Task: estimate the DFT-PBE result for Ni6SiGe2 [P-6].
Answer: mean density of states in a window of roughly ±0.2 eV centred on EF 0.426 states/eV per atom

Task: estimate the DFT-r2SCAN result for Ag4PdCuSn2 [Pm] (+0.75% biaxial strain in the (001) plane).
Answer: mean density of states in a window of roughly ±0.2 eV centred on EF 0.290 states/eV per atom

Q: What does DFT-PBEsol give for Nb3Zr2N5 [R-3m]?
A: The mean density of states in a window of roughly ±0.2 eV centred on EF is 0.433 states/eV per atom.

Q: What does DFT-PBE give for Ni2GaBi [Pmn2_1]?
A: The mean density of states in a window of roughly ±0.2 eV centred on EF is 0.612 states/eV per atom.